Simulation summary

Task: estimate the G₀W₀@HSE06 result for the tantalum vanadium oxide Ta$_{2}$VO$_{6}$ [P4$_{2}$/mnm].
Answer: spin-conserving E$_{g}$^dir (G0W0/HSE06) 1.50 eV, CBM exchange splitting (G0W0, HSE06 starting point) 0.00 eV, G0W0 quasiparticle band gap with an HSE06 starting point 1.50 eV and valence band edge spin splitting (HSE06+G0W0) 0.00 eV

Q: What does G₀W₀@HSE06 give for Cu$_{2}$Ge$_{3}$O$_{8}$ [C2/m]?
A: The spin-conserving E$_{g}$^dir (G0W0/HSE06) is 4.82 eV, the CBM exchange splitting (G0W0, HSE06 starting point) is 0.00 eV, the G0W0 quasiparticle band gap with an HSE06 starting point is 4.80 eV and the valence band edge spin splitting (HSE06+G0W0) is 0.00 eV.

Q: What does G₀W₀@HSE06 give for the zinc nickel oxide ZnNi$_{4}$O$_{8}$ [R$\bar{3}$m]?
A: The spin-conserving E$_{g}$^dir (G0W0/HSE06) is 1.65 eV, the CBM exchange splitting (G0W0, HSE06 starting point) is 0.00 eV, the G0W0 quasiparticle band gap with an HSE06 starting point is 1.64 eV and the valence band edge spin splitting (HSE06+G0W0) is 0.00 eV.

Task: estimate the G₀W₀@HSE06 result for the zinc gallium molybdenum oxide Zn$_{2}$GaMoO$_{5}$ [P3m1].
Answer: spin-conserving E$_{g}$^dir (G0W0/HSE06) 2.29 eV, CBM exchange splitting (G0W0, HSE06 starting point) 0.00 eV, G0W0 quasiparticle band gap with an HSE06 starting point 2.13 eV and valence band edge spin splitting (HSE06+G0W0) 0.00 eV

Task: estimate the G₀W₀@HSE06 result for CuMn(CO$_{3}$)$_{2}$ [C2/m].
Answer: spin-conserving E$_{g}$^dir (G0W0/HSE06) 4.28 eV, CBM exchange splitting (G0W0, HSE06 starting point) 2.47 eV, G0W0 quasiparticle band gap with an HSE06 starting point 4.16 eV and valence band edge spin splitting (HSE06+G0W0) 0.74 eV

Q: What does G₀W₀@HSE06 give for the mercury nickel oxide HgNi$_{3}$O$_{4}$ [P6$_{3}$/mmc]?
A: The spin-conserving E$_{g}$^dir (G0W0/HSE06) is 2.13 eV, the CBM exchange splitting (G0W0, HSE06 starting point) is 0.00 eV, the G0W0 quasiparticle band gap with an HSE06 starting point is 1.84 eV and the valence band edge spin splitting (HSE06+G0W0) is 0.00 eV.